Computed values

NH₂ on unpassivated, bare Mo(110) (adsorbed without dissociation, 0.89/nm²) was studied in RPBE, where its shortest bond from adsorbate N to surface Mo equals 2.19 Å.